Calculated properties

The (100) surface of La6SiP2Se3 [C2/m] (ending in La2PSe over La2SiSe) was studied in r2SCAN+rVV10, where its work function Φ equals 2.74 eV.

The (10-110) surface of Ti5C4O [R-3m] (ending in Ti5C4O over Ti5C4O) was studied in r2SCAN meta-GGA, where its isotropic part of the surface stress tensor (positive for tension) equals 3.4 N/m.

Within HSE06 on a learned potential's paths, V(Tl) migration in Tl3TaS4 (thallium tantalum sulfide) [I-43m] (ion charge: 1, path: the easiest) is found to have a migration energy of 0.14 eV.

The (1 1 0) surface plane of B2AsP [I-42d] (outermost layer B2AsP, subsurface B2AsP, from the bulk band edges) was studied in HSE06 hybrid DFT, where its electron affinity equals 3.86 eV.